## single Co atom on freestanding graphene with a H-terminated four-atom hole (one C and its three neighbours), one H on each of 6 rim atoms, at the saddle point for penetration through the sheet
r²SCAN+rVV10 results
shortest Co-H distance: 1.84 Å